First-principles data

Within DFT-r2SCAN, a Zn atom (with a share of the trapped electrons; neighbours O at 2.05, 2.05 and 2.08 Å; nearest metal Ga at 2.59 Å; 1.52 Å from the defect) at an O vacancy with one H 2.4 Å away (charge -1; as H on metal; the missing O was bonded to 1 Ga and 2 Zn; the metals nearest to the vacant site are Zn at 1.5 Å, Ga at 1.6 Å, Zn at 1.6 Å, Zn at 3.5 Å and Ga at 3.6 Å) in low-density a-InGaZnO$_4$ (ρ = 5.24 g/cm³) (remark: such values missed their lab check; a learned potential made the glass; metals trap two of the electrons, and in HSE06 such forms are almost never as stable as charge +1) is found to have a C_Q(⁶⁷Zn) of -17.1 MHz and a quadrupole asymmetry parameter η of 0.20.

an extra Rh atom in amorphous Si2N2O (charge +1, mean over cells' lowest sites) was studied in DFT-r2SCAN (remark: this method missed its lab check; a learned potential made the glass; the guest binds to a flaw of the glass in some cells), where its separation of the rhodium atom from its closest neighbor equals 2.07 angstrom.

Within harmonic transition-state theory on rev-vdW-DF2, the reaction HCOOH* → HCO* + OH* on Mo(110) precovered with 1.1 PhMe per nm² (1.75 nm² cell) (remark: this method missed its lab check on clean surfaces' barriers; any barrier to entering the layer is left out) is found to have a log10 of the reactive uptake coefficient at 300 °C, excluding site blocking by the layer of 0.0.

Within HSE06-D3//r2SCAN+rVV10, RuO$_4$ adsorbed on GaN(0001) with NH$_2$ on 3/4 of the top Ga atoms and NH$_3$ on the remaining 1/4 (adsorbed as the whole molecule, 0.95 per square nanometre) (remark: not checked against measurements; the gap nearly closes, so it's sensitive to the cell and method; the slab has an unscreened polarization field) is found to have a binding energy to the surface (negative if bound) of -0.43 eV.

a lone Ta atom adsorbed on Ti(0001) with both in-plane lattice constants expanded by 3% was studied in RPBE (remark: not checked against measurements; functionals disagree on its spin), where its adatom migration barrier for hopping in the most favorable direction equals 0.071 eV.

Within LAK on r2SCAN geometries, an O atom (bonded to 1 In and 2 Zn; to 2 In and 1 Zn without the defect; 3.78 Å from the defect) at interstitial H (charge +1; as a hydroxyl; nearest metals Zn at 2.4 Å, Zn at 2.4 Å, Zn at 2.5 Å, In at 2.7 Å and Zn at 2.8 Å) in amorphous In-Ga-Zn oxide (In:Ga:Zn = 1:1:2) (remark: such values missed their lab check; a learned potential made the glass; includes a lasting rearrangement of the glass) is found to have a C_Q (e²qQ/h) of ¹⁷O of 4.02 MHz.

interstitial H in amorphous In-W-O with an In/W atomic ratio of 5/1 (165-atom cell, configuration 4, Fermi energy at the conduction band edge, ½H$_2$ reference) was studied in DFT-HSE06 (remark: a learned potential made the glass; not checked against measurements; includes a lasting rearrangement of the glass), where its formation energy at the energetically preferred site for a hydroxyl beside a pair of trapped electrons, net charge -1 equals -0.62 eV.

Within r2SCAN+rVV10 + harmonic transition-state theory on rescaled r2SCAN geometries and vibrations, migration of the F interstitial in CHf in Fm-3m, #225 (F_C at rest (C ejected), p(HF) = p(H$_2$) = 1 bar, infinite dilution, compound formation suppressed) (remark: not checked against measurements; reaching this path from the most stable site may cost more) is found to have a common logarithm of the permeability coefficient in atoms per metre per second at 100 °C of -58.2, a common logarithm of the permeability coefficient in atoms per metre per second at 400 °C of -24.3 and a common logarithm of the permeability coefficient in atoms per metre per second at 800 °C of -8.5.

Within r2SCAN ΔSCF on r2SCAN+rVV10 geometries, a surface Hf atom (bonded to 6 O, and to O of the adsorbate; 1.8 Å below the adsorbate-free surface's top heavy atom) beside intact adsorbed COS on surface-hydroxylated m-HfO$_2$(-111) (2.3 OH_t and 2.3 OH_br per nm²) (adsorbed at an areal density of 0.76/nm²) (remark: its lab check passed, but had no case like this; at best metastable, as a reacted form is lower; less sure for a transition metal in a compound) is found to have a binding energy offset of the hafnium 4f7/2 photoemission peak from the substrate's own peak of 0.27 eV, a Hf 4f7/2 BE shift from the substrate line (initial-state part only) of 0.22 eV and a final-state contribution to the Hf 4f7/2 core-level shift relative to the substrate peak of 0.05 eV.

The etch step CH2F2(g) → CH2F (on 1 Al and 1 O) + F (on 1 Al) (CH2F2 breaking its C-F bond) on pristine α-Al$_2$O$_3$(1-102) (computational cell spanning 1.22 nm² in the surface plane) was studied in RPBE//r2SCAN+rVV10 (remark: not checked against measurements), where its energy barrier from the adsorbed reactants to the transition state equals 1.27 eV, its TS energy relative to isolated reactants equals 1.26 eV and its E$_a$,rev equals 2.36 eV.

A hydroxyl's O at interstitial H (charge +1) in amorphous Ga-Zn oxide (Ga:Zn = 1:5) was studied in DFT-r2SCAN (remark: such values missed their lab check; a learned potential made the glass; some sites include a lasting rearrangement of the glass), where its absolute value of C_Q(¹⁷O), averaged over 28 sites equals 5.43 MHz, its minimum magnitude of the ¹⁷O quadrupolar coupling constant C_Q over 28 sites equals 3.81 MHz, its ¹⁷O NMR quadrupolar coupling magnitude abs(C_Q), highest of 28 sites equals 6.82 MHz, its site-to-site variation in the absolute ¹⁷O quadrupole coupling constant C_Q (1σ, 28 sites) equals 1.01 MHz, its unsigned ¹⁷O QCC (C_Q), avg. of the 5 O(1 Ga, 2 Zn) sites equals 5.36 MHz and its mean absolute value of C_Q(O-17) over the 19 sites bonded to 3 Zn equals 5.35 MHz.

A $\mathrm{Ta_{In}}$ center in cubic InP in F-43m, #216 (total magnetization (μB): 1 for q = +1, 2 for q = 0) was studied in DFT-HSE06, where its offset ΔQ of the potential energy curve minima for charge states +1 and 0 equals 1.39 amu^½ Å and its largest shift in atomic position between the relaxed +1 and 0 charge states equals 0.04 angstrom.

Within r2SCAN on HSE06 geometries, Pt on Si's site in zinc-blende SiGe in F-43m (an ordered alloy, charge +1, spin 1/2, about C3v symmetry, nucleus: Si with 4 Ge at 2.40 Å, 7.92 Å from the atom with the most spin, mean of 3 alike) (remark: sensitive to the k-mesh; rough, as it's sensitive to the k-mesh; the isotropic part lacks core polarization) is found to have an isotropic hyperfine constant a(²⁹Si) of -5.28 MHz and an A$_{dip}$(²⁹Si) (A∥ = A$_{iso}$ + 2A_dip) of -1.34 MHz.

A $\mathrm{Rh_{Ga}}$ center in beta-Ga$_2$O$_3$ in C2/m, #12 (charge +1, spin 1/2, on the Ga site with 6 O at a mean 2.00 Å, about Cs symmetry, nucleus: O with 3 Ga at 1.90 to 2.13 Å and 1 Rh at 1.98 Å, 1.98 Å from the atom with the most spin) was studied in PBEsol on HSE06 geometries (remark: the sign means little, as η is near 1), where its nuclear quadrupole coupling constant of ¹⁷O equals 3.35 MHz.

the reaction Rh(MeCp)* → Rh(cyclo[C(CH2)CHCHCHCH])* + H* on Rh(211) precovered with 5.6 O per nm² (1.07 nm² of surface per periodic cell) was studied in optB88-vdW//rev-vdW-DF2 (remark: the same calculation in rev-vdW-DF2 missed its lab check on clean surfaces' barriers; the search may have missed a lower arrangement of the layer), where its energy barrier for the surface reaction from the adsorbed initial state equals 0.92 eV and its E$_a$ of the reverse step, with the products adsorbed apart as the reference equals 0.94 eV.

Substitutional Ge on the Si site at the 90° Shockley partial dislocation in Si in Fd-3m, #227 (Burgers vector 1/6⟨112⟩, line along ⟨110⟩, glide plane (111), core structure: glide set, with the single-period reconstruction, one defect per 15.4 Å of line) was studied in DFT-r2SCAN, where its distance between Ge and its closest neighboring atom at the core, charge 0 equals 2.41 angstrom, its Löwdin charge on Ge at the dislocation core in charge state 0 equals -0.07 e, its distance r from the core center, most stable site, charge state 0 equals 3.5 angstrom and its percentage excess in Voronoi volume, in the pristine core, at its preferred site in charge state 0 equals 6.3 %.